monoclinic HfO₂, palladium substituting for hafnium, charge +2, spin 1, about C1 symmetry, nucleus: Pd with 6 O at 1.94 to 2.10 Å, part of the defect, 2.0 Å from the atom with the most spin by DD-PBE0 on HSE06 geometries => spin-up minus spin-down electron count in the atom's Voronoi cell 0.069 electrons
4H-SiC, fluorine substituting for carbon next to vanadium substituting for silicon, 4H polytype, charge -1, spin 3/2, on the hexagonal site of Si and the quasi-cubic site of C, about Cs symmetry, nucleus: F with 1 Si at 1.62 Å and 1 V at 1.97 Å, part of the defect, 1.97 Å from the atom with the most spin by r2SCAN on HSE06 geometries => spin-up minus spin-down electron count in the atom's Voronoi cell 0.073 electrons
Si-I, substitutional bismuth atom, charge 0, spin 1/2, about Td symmetry, nucleus: Si with 4 Si at 2.36 Å, 5.91 Å from the atom with the most spin, mean of 24 alike by r2SCAN on HSE06 geometries (remark: the cell is far too small for this state) => spin-up minus spin-down electron count in the atom's Voronoi cell 0.003 electrons